Simulation summary

compound  symmetry  case  method  remark  result
corundum (Al$_{2}$O$_{3}$)  -  N–Ca complex ($\mathrm{N_{O}}$–$\mathrm{Ca_{Al}}$), charge -1, spin 1/2, about C1 symmetry, nucleus: Ca with 5 O at 2.07 to 2.29 Å and 1 N at 2.31 Å, part of the defect, 2.31 Å from the atom with the most spin  DD-PBE0 on HSE06 geometries  -  eQV_zz/h for ⁴³Ca -4.46 MHz; Voronoi atomic spin population ρ 0.028 electrons
wurtzite AlN  P6$_{3}$mc  substitutional Ca impurity at the Al site, charge +1, spin 1, about Cs symmetry, nucleus: Ca with 5 N at 2.16 to 2.85 Å, part of the defect, 2.23 Å from the atom with the most spin  hybrid DFT (HSE06)  the sign means little, as η is near 1  eQV_zz/h for ⁴³Ca -3.85 MHz; η 0.95